Calculated properties

Sc2SeSTe [Cm] by DFT-LDA (remark: doubtful: it includes the strain energy of another functional's geometry) => formation energy referenced to the R3m phases of Sc2Se2Te and Sc2S2Te 7.006 meV per atom